DFT results

| formula | space group | system | theory | remark | result | observed |
|---|---|---|---|---|---|---|
| ordered Mg0.25Zn0.75La | #47 | - | PBEsol | - | density of states within about 0.4 eV of the Fermi level 0.956 states/eV per atom | - |
| Na4UO5 | #87 | neutral v_{O} (5-fold site), 40 atoms per supercell, pure elements as reference | PBEsol | - | defect formation energy 5.1 eV | - |
| NbO-type WN | - | (110) facet, 12.5 Å thin film | HSE06 | - | work function 3.5 eV | WN (phase not stated): work function = 5 eV (capacitor top electrode material) |
| CdCo2F6 | P-31m | Al substituting for Co, 1 in 6 | HSE12s | doubtful: the moment doesn't fit the electron count, so bands are partly filled on this k-mesh | computed widest gap near the Fermi level 4.618 eV; computed gap between filled and empty levels 0.000 eV; net spin moment of the cell 15.74 μB; largest spin moment on one atom 2.834 μB | - |
| Y3Sc7 | #12 | (010) facet, 4.7 Å thin film | HISS | - | density of states within about 0.2 eV of the Fermi level 1.189 states/eV per atom | - |
| BaZn2InSn | #129 | (100) facet, 7.0 Å thin film | r²SCAN | - | mean distance to the nearest neighbour 2.881 Å; distance between the film's outermost nuclei 5.147 Å; shortest distance between two atoms 2.641 Å | - |
| Pt4Pd4Bi | #139 | - | PBEsol | - | density of states within about 0.4 eV of the Fermi level 1.013 states/eV per atom | - |
| La4SnPTe2 | P2/m | neutral P-on-Te antisite (site 2 of 2), 32-atom cell, from the pure elements | r2SCAN+SOC | doubtful: it includes the strain energy of another functional's geometry | defect formation energy 0.4 eV | - |
| SnZnO2 | #2 | - | PET-OMAD-S (machine-learned potential) | - | volume 15 Å³ per atom | - |
| Mn4GaC2As | P-6m2 | (11-20) surface, 7.3 Å film | PBEsol | - | density of states within about 0.2 eV of the Fermi level 0.672 states/eV per atom; spin polarisation near the Fermi level -31.77 %; largest spin moment on one atom 2.098 μB | - |
| Sc2Rh5P2 | #123 | neutral B_{i}, 36-atom supercell | r²SCAN | - | density of states within about 0.4 eV of the Fermi level 0.456 states/eV per atom | - |
| Ag5Cu | #38 | - | HSE06 | - | volume 17 Å³ per atom | - |
| YbZnSn | #186 | (10-10) facet, 11.9 Å thin film | r²SCAN | - | mean distance to the nearest neighbour 2.859 Å; distance between the film's outermost nuclei 10.90 Å; shortest distance between two atoms 2.747 Å | - |
| CdZn2Se3 | #157 | (10-10) facet, 12.2 Å thin film | PBEsol | - | ionization potential 5.7 eV | - |
| SnPtO4 | #109 | (110) facet, 11.6 Å thin film | HISS+SOC | - | computed band gap 2.8 eV | - |
| Ti2Ru3Ni2Al3 | #99 | Pd_{Ni} (next to 4 Al, 4 Ni, 2 Ru and 4 Ti), substituted fraction x = 1/8 | r²SCAN | - | density of states within about 0.4 eV of the Fermi level 0.360 states/eV per atom | - |
| SrBi2O6 | #162 | (11-20) facet, 11.2 Å thin film | r²SCAN | - | surface energy 1.1 J/m² | - |
| TiPt4S3Se7 | P3m1 | neutral Se-on-Pt antisite (site 1 of 4), 45-atom cell, from the pure elements | HSE06+D3(BJ) | doubtful: it includes the strain energy of another functional's geometry | defect formation energy 2.0 eV | - |
| monoclinic CoGe | C2/m | - | HSE06 | - | density of states within about 0.4 eV of the Fermi level 0.297 states/eV per atom | - |
| Co3CuAl2 | #99 | (110) facet, 5.9 Å thin film | r²SCAN | - | work function 4.6 eV | - |
| InN | #216 | Au_{In}, substituted fraction x = 1/27 | r2SCAN+rVV10 | - | computed gap between filled and empty levels 0.000 eV | - |
| Fe3PtPdNi3 | #99 | Co_{Pd}, substituted fraction x = 1/4 | PBEsol+DMFT | - | largest lasting moment of a d shell in the paramagnet 2.561 μB; largest instantaneous moment of a d shell 2.783 μB | - |
| Cr8N | P42/mnm | (100) surface, 4.1 Å film | PBEsol | - | density of states within about 0.2 eV of the Fermi level 1.100 states/eV per atom | - |
| Sr8Sb5Te | #82 | neutral v_{Sr} (site 2 of 2), 28 atoms per supercell, pure elements as reference | HSE06 | doubtful: it includes the strain energy of another functional's geometry | defect formation energy 4.0 eV | - |
| BaCaSn | #62 | (001) facet, 14.3 Å thin film | r²SCAN | - | computed band gap 0.6 eV | - |
| TiCuSb | I4/mmm | (100) surface, 11.6 Å film | HSE06 | - | computed band gap 0.0 eV | - |
| CaAuAl4Ge2 | #166 | Pb_{Al} (next to 1 Au and 3 Ge), substituted fraction x = 1/16 | r²SCAN | - | density of states within about 0.4 eV of the Fermi level 0.170 states/eV per atom | - |
| Ca2LaCu4Si4 | #71 | neutral v_{Cu} (4-fold site), 33-atom supercell | r²SCAN | - | density of states within about 0.4 eV of the Fermi level 0.428 states/eV per atom | - |
| Ti5Nb4 | #69 | - | LDA (VWN) | - | density of states within about 0.4 eV of the Fermi level 1.692 states/eV per atom | - |
| CoVO4 | #63 | (110) facet, 13.5 Å thin film | MS-PBEl | - | net moment 0.1 μB per atom | - |
| B8 AlAs | - | Ga_{Al}, substituted fraction x = 1/24 | HSE06 | - | substitution energy 0.8 eV | - |
| Mg2CdO3 | #9 | neutral H_{i}, 36 atoms per supercell, pure elements as reference | HSE06 | doubtful: it includes the strain energy of another functional's geometry | defect formation energy 1.2 eV | - |